DFT results

Compound & Space group & Theory & Result \\
\hline
Bi25Cl27O24 & P1 & r2SCAN+rVV10 & magnetic moment 0.00 μB per atom \\
F3Mn2NiO9P3 & Cmc21 & r2SCAN+rVV10 & volume 11.7 Å³ per atom \\
K4PtTe4 & Pmmm & optB86b-vdW & formation energy -0.76 eV per atom \\
Cs2F6Th & P-3 & DFT-PBEsol & volume 21.6 Å³ per atom \\